DFT results

With DFT (r2SCAN), we obtain for TiPtAl(11-24) surface (No. 194) a surface energy of 1.79 J m⁻².
When SiO2 (amorphous) is measured, the mean surface energy is 0.27 J/m² (surface enthalpy). Calculations on SiO₂(100) surface (No. 12) with DFT (r2SCAN) (remark: may be polar) yield a surface energy of 1.29 J m⁻².
Calculations on Sm₃Mn₄Sn₄ (No. 71) with DFT (r2SCAN) yield a density ρ of 7.46 g/cc, an energy above the convex hull of competing phases of -26 meV atom⁻¹ and a DOS(EF) of 0.54 per eV per atom.
Calculations on SrNiGe₂ (No. 63) with DFT (r2SCAN) yield a shear modulus G of 44 GPa and an elastic modulus (E) of 110 GPa.
Calculations on BaP₂ (No. 14) with DFT (r2SCAN) yield a V/N of 27.2 A^3/atom.
Calculations on MnFe₄Si₃ (No. 38) with DFT (r2SCAN) yield a density ρ of 6.49 g/cc, an energy above the convex hull of competing phases of 15 meV atom⁻¹, a cohesion energy of 4.76 eV/atom and a DOS(EF) of 0.60 per eV per atom.
With DFT (r2SCAN), we obtain for YMoB₄ (No. 55) a magnetic moment per atom of 0.00 μB per atom.
Calculations on Sb₄Se₃SI₄ (No. 6) with diffusion Monte Carlo on cohesion (with LDA's fixed nodes) yield an E_coh (DMC) of 2.55 eV/atom.